Computed values

With HSE06, we obtain for the C–O complex (C_N–O_N) in c-boron nitride (charge +1, spin 1/2, about C1 symmetry, nucleus: B with 3 N at 1.56 to 1.59 Å and 1 C at 1.57 Å, 1.57 Å from the atom with the most spin) (remark: in a test radical the isotropic part was over 25% off the all-electron value) an isotropic ¹¹B hyperfine coupling constant of -11.0 MHz and a dipolar hyperfine coupling T of ¹¹B (A∥ = a_iso + 2T) of 2.17 MHz.

With DD-PBE0 on HSE06 geometries, we obtain for the complex formed by a B-for-C substitution and a vanadium-for-Si substitution in 4H-carborundum (4H polytype, charge -1, spin 1/2, on the quasi-cubic site of C and the quasi-cubic site of Si, about Cs symmetry, nucleus: B with 3 Si at 1.92 to 1.93 Å and 1 V at 2.00 Å, part of the defect, 2.0 Å from the atom with the most spin) (remark: a mean over unlike nuclei or directions; sensitive to the k-mesh) an isotropic ¹¹B hyperfine coupling constant of -20.2 MHz, a dipolar hyperfine coupling T of ¹¹B (A∥ = a_iso + 2T) of 1.57 MHz, a ¹¹B quadrupolar coupling constant CQ of 0.16 MHz and a local spin population from Voronoi analysis of -0.028 electrons.